Calculated properties

Crystal & Space group & System & Method & Remark & Result \\
\hline
aqueous reaction of H2SO4 with Ti(OH)3-NHTi(OH)3 (a model cluster for the oxidised surface of titanium nitride) that breaks the Ti–N bond & - & 3 further explicit waters, etchant at 1 mol/L, its parts already together, a path on which the metal first binds the new group & r2SCAN-D4/SMD//B3LYP-D4 & this method missed its lab check; includes the metal's uptake of water; the metal may hold too few waters; forms with a further bridge, which can be much lower, were left out & Gibbs free energy of association of the separated reactants into the reactant complex at 25 °C -80.0 kJ mol⁻¹; activation free energy from the separated reactants to the first transition state (Ti–O bond formation) at 25 °C -62.3 kJ mol⁻¹; ΔG‡ for Ti-N bond cleavage via TS3 measured from the separated reactants at 25 °C -67.6 kJ mol⁻¹ \\
antiferrodistortive SrTiO3 & - & substitutional Os impurity at the Ti site (Os_Ti), net spin 1 μB at charge +3 and 2 μB at charge +2 & DFT (r2SCAN) & depends on the cell's size; may include a distortion of the host itself; such energies were too low in their lab check & vertical luminescence energy for conduction-band electron capture, initial defect charge +3 0.90 eV; optical ionization energy (vertical) for hole detrapping from charge +3 1.40 eV \\
amorphous In-Zn mixed oxide with a molar In-to-Zn ratio of 5:1 & - & O atom (bonded to 3 In at 2.03 to 2.08 Å), defect-free, quenched sample 3 & r2SCAN with semicore states & such values missed their lab check; a learned potential made the glass & ¹⁷O quadrupolar coupling constant C_Q 5.40 MHz \\
vitreous HfSiO4 & - & reaction Hf-O + HBr → Hf-Br + H-O of one molecule with one Hf-O bond, at one 2.01 Å bond picked for a low transition state, with the attacked Hf bonded to 6 O, and the leaving O to 1 Si and 1 Hf at an angle of 103° to the bond & r2SCAN+rVV10 & this method missed its lab check on reaction energies; a learned potential made the glass; other bonds change too; the search is unsure in glasses with a metal; the molecule falls apart with no barrier; the attacked bond doesn't fully break & E(product) − E(empty glass) − E(free molecule) -0.81 eV \\
initially bare Si0.5Ge0.5(100), with buckled dimers (p(2×2)), after adsorbing 9.8 Cl per nm² & - & 1.23 nm² cell & HSE06//r2SCAN+rVV10 & a rebuilt layer, which a real surface needn't reach; one random arrangement of the alloy; r2SCAN+rVV10 missed its lab check on level shifts & vacuum-level shift ΔE_vac from the unmodified surface, with the slab-interior potential as reference 0.42 eV \\
ferroelectric orthorhombic HfO2 & - & C–Si defect pair (C_O–Si_Hf), charge +1, spin 1/2, on the O site with 4 Hf at a mean 2.18 Å, about C1 symmetry, nucleus: Hf with 7 O at 2.01 to 2.36 Å, 3.23 Å from the atom with the most spin & hybrid DFT (HSE06) & the electron may be partly the host's own; the isotropic part lacks core polarization & isotropic hyperfine coupling constant of ¹⁷⁷Hf 13.5 MHz; ¹⁷⁷Hf anisotropic hyperfine parameter b (A∥ = a + 2b) 1.75 MHz \\
a free-standing (110) film of 6 cation layers cut from rutile (P42/mnm) TiO2 & - & 2×1 cell, bare, doped with 1 La for Ti and 1 interstitial H per 38 Å² cell, dopants in the middle layers & r2SCAN+rVV10 & not checked against measurements & solution energy (taking up hexagonal La2O3 and H2O and giving off rutile TiO2) 1.656 eV per La; magnitude of the dopant-induced change in the vacuum potential step across the slab 1.80 eV \\
unsupported 6-cation-layer (111) slab cleaved from ferroelectric o-HfO2 (Pca21) & - & polar axis c, 1×2 cell, with 2 × (OH⁻ added on the positive face and H⁺ added on the negative face), doped with 2 Y for Hf and 1 O vacancy per 90 Å² cell, dopants in the outermost cation layer at the polarization's negative face & r2SCAN on r2SCAN+rVV10 geometries & not checked against measurements; sensitive to the arrangement of H & change in E_vac(positive polar face) − E_vac(negative polar face) due to doping 0.47 eV \\
O-vacancy defect near the interface of an amorphous Al2O3 film on amorphous SiO2 & - & 6.1 Å into the amorphous SiO2 from interface 1, total charge 0, reaction: among the atoms of Si-Si + H2O, a step that breaks O-H and forms Si-H & RPBE & one path at one site in one model; may include a change elsewhere in the stack; the start is hardly a minimum; not checked against measurements & initial-state energy relative to the isolated neutral site and gas-phase H2O -0.03 eV \\
hydroxylated (-111) face of monoclinic-phase ZrO2 bearing 4.5 bridging OH groups per square nanometer & - & surface O atom (bonded to H and Zr, and to In of the adsorbate; 0.4 Å above the adsorbate-free surface's top heavy atom) beside intact adsorbed InMe3, coverage 0.75 per nm² & PBEsol ΔSCF on r2SCAN+rVV10 geometries & its lab check passed, but had no case like this; a bond of the surface opens & O 1s BE (vs. E_vac of the adsorbate-free surface, one-point calibration to experiment) 536.11 eV; O 1s CLS relative to the substrate component 1.28 eV \\
dissociation of adsorbed CH3CH(CH3)OH into adsorbed CH3CH(CH2)OH and H on O-precovered Mo(110) (10.7 O atoms per nm²) & - & 1.12 nm² cell & rev-vdW-DF2 & this method missed its lab check on clean surfaces' barriers; the layer has a lower arrangement that the search missed; the barrier may be too high, as the path starts above the reactants' lowest state; any barrier to entering the layer is left out & energy of the activated complex relative to the reactant in the gas phase 0.08 eV \\
GaSb (F-43m) with Sn on 6.25% of the Ga sites (1.1×10²¹ cm⁻³) & - & periodic array of neutral dopants, at the undoped r2SCAN+rVV10 lattice, no spin-orbit coupling & LAK on r2SCAN geometries & not checked against measurements & cell volume times rms matrix element of the dopant potential between conduction states separated by 1.03 Å⁻¹ and lying 0.17 eV from the band edge 46 eV Å³ \\
amorphous In-Ga oxide (In:Ga = 1:1) & - & Ga atom (bonded to 5 O; to 4 O without the defect; 3.14 Å from the defect) at interstitial H (charge -1; as a hydroxyl; nearest metals In at 2.4 Å, Ga at 2.6 Å, In at 2.8 Å, Ga at 3.1 Å and Ga at 3.3 Å) & HSE06 on r2SCAN geometries & such values missed their lab check; a learned potential made the glass; metals trap two of the electrons, and in HSE06 such forms are almost never as stable as charge +1 & ⁷¹Ga NMR quadrupolar coupling parameter C_Q 21.1 MHz \\
(0001)-oriented β-Si3N4 with 6.0 NH2 and 6.0 NH surface species per nm² & - & band of the antisymmetric Si-N stretch of NH bonded to two Si (one mode per cell) at the reacting site after the step N-H* + SiCl4 → N-SiCl3* + HCl, 1.5 nm² cell & DFT (PBEsol) & not checked against measurements; the product may have lower forms; rough, from few k-points & absolute IR intensity A per cell (E ∥ surface, both directions summed) 140 km/mol \\
clean (100)-oriented TiN surface & - & adsorbed product of the step Sn(NMe2)4 → Sn(NMe2)3* + NMe2*, coverage 0.86 per nm² & r2SCAN on r2SCAN+rVV10 geometries & the product may have lower forms & work function of the adsorbate-covered surface 2.77 eV \\
MgF2 bulk & P42/mnm & etch reaction MgF2(s) + 2 HI(g) → MgI2(g) + 2 HF(g) & RPBE//r2SCAN+rVV10 & only r2SCAN+rVV10 has a lab check's verdict & overall reaction energy per atom removed 2.56 eV \\